Computed values

Compound	Space group	Case	Functional	Largest on-site spin moment [μB]
Cr1 H6 K2 Na1	Fm-3m, No. 225	neutral interstitial Cr (Cr_i), periodic cell with 30 atoms	PBEsol	3.294